First-principles data

PBE+D3(BJ) predicts that vanadyl trifluoride (space group P4₁) has a ΔE relative to Pnc2 of -101.5 meV atom⁻¹.